Calculated properties

methylated amorphous SiO$_2$ as a model for SiOCH, with 2.8 Si–CH$_3$ nm⁻² and 1.4 OH nm⁻², reaction C3H9Si* + HNMe2 → C5H15NSi + H* (HNMe2 = dimethylamine) at a full inhibitor layer of (dimethylamino)trimethylsilane (bound by SiMe3(NMe2) + H* → SiC3H9* + C2H7N; 0.7 per nm²), A = 1.45 nm² per cell / r2SCAN+rVV10 (remark: this method missed its lab check on layers' densities and losses; one patch of a glass that a learned potential made; the slab may have a lower form) / reaction energy to the adsorbed products, relative to the separated reactants 0.23 eV / energy of the separated products relative to the separated reactants 1.01 eV / byproduct desorption energy, E$_{des}$ 0.77 eV
clean TiN(100) surface, tris(methylcyclopentadienyl)yttrium adsorbed, A = 1.16 nm² per cell / r2SCAN+rVV10 / change in surface dipole moment per simulation cell upon adsorption (positive when its positive end faces outward) 0.23 e Å / work function change upon adsorption -0.38 eV / ΔE$_{ZPE}$ of adsorption 0.00 eV / harmonic adsorption entropy at 250 °C and 1 bar -193 J/(mol K)
hydroxyl-covered wurtzite ZnO(0001) (bridging OH coverage 5.6 nm⁻²), reaction O-H* + Hf(NEtMe)4 → O-Hf(NEtMe)3* + HNEtMe (Hf(NEtMe)4 = tetrakis(ethylmethylamido)hafnium), 10 Pa gas pressure, 1.08 nm² cell / transition-state theory on rev-vdW-DF2//r2SCAN+rVV10 (remark: not checked against measurements; other bonds change too; the polar slab has an unscreened field; with estimated vibrations) / E$_a$ for desorption of the gaseous product (Arrhenius, 250 °C) 0.36 eV / log10(k$_{des}$/s⁻¹) of the gaseous product at 250 °C 12.5
hydroxylated monoclinic ZrO$_2$($\bar{1}$11) with 4.5 bridging OH nm⁻², reaction O-H* + Zr(NMe2)4 → O-Zr(NMe2)3* + HNMe2 (Zr(NMe2)4 = tetrakis(dimethylamido)zirconium) at a full inhibitor layer of acetylacetone (enol) (bound by Hacac + OH* → C5H7O2* + H2O; 3.0 per nm²), A = 1.33 nm² per cell / HSE06-D3(BJ)//r2SCAN+rVV10 (remark: not checked against measurements; the inhibitors move aside, over an unknown barrier) / transition-state energy relative to the separated reactants 2.13 eV / activation barrier from the adsorbed state 2.83 eV / change in transition-state energy due to the inhibitor (inhibited − uninhibited, most favorable site on each) 4.93 eV / reaction energy to the adsorbed products, relative to the separated reactants 2.05 eV / energy of the separated products relative to the separated reactants 0.92 eV
clean Ru(0001), H2O adsorbed on a full inhibitor layer of benzenethiol (bound by PhSH → C6H5S* + ½ H2; 1.9 per nm²), A = 1.57 nm² per cell / optB88-vdW//r2SCAN+rVV10 (remark: r2SCAN+rVV10 missed its lab check on layers' densities and losses) / adsorption energy for molecular (undissociated) adsorption, negative if favorable -0.36 eV
amorphous Ta2O5 with 4.7 OH per nm², carrying the product of O-H* + Ru(acac)2(CO)2 → O-Ru(acac)(CO)2* + Hacac, H2 adsorbed, A = 1.27 nm² per cell / transition-state theory on optB88-vdW//r2SCAN+rVV10 (remark: not checked against measurements; one patch of a glass that a learned potential made; the precursor's own reaction is doubtful; the reference surface relaxed to a lower form; the slab has a lower form) / molecular desorption activation energy from the local Arrhenius slope at 250 °C 0.02 eV / log10 of the molecular desorption rate constant in s⁻¹ at 150 °C 12.1 / log10 of the molecular desorption rate constant in s⁻¹ at 250 °C 12.2 / log10 of the molecular desorption rate constant in s⁻¹ at 350 °C 12.2 / log10 of the molecular desorption rate constant in s⁻¹ at 450 °C 12.2
a-HfO$_2$ surface covered with fluorine at 6.7 atoms/nm², HfCl4 adsorbed on a full inhibitor layer of aniline (bound by aniline → aniline*; 3.3 per nm²), A = 1.19 nm² per cell / rev-vdW-DF2//r2SCAN+rVV10 (remark: not checked against measurements; one patch of a glass that a learned potential made; the slab has a lower form) / adsorption energy for molecular (undissociated) adsorption, negative if favorable -0.45 eV
amorphous Al$_2$O$_3$ surface bearing 7.2 OH groups per nm², WOCl4 adsorbed on a full inhibitor layer of aniline (bound by aniline + OH* → C6H6N* + H2O; 4.5 per nm²), A = 1.11 nm² per cell / transition-state theory on HSE06-D3(BJ)//r2SCAN+rVV10 (remark: not checked against measurements; its electronic state is in doubt; one patch of a glass that a learned potential made; the slab has a lower form; with estimated vibrations) / log10 of the molecular desorption rate constant in s⁻¹ at 250 °C 12.8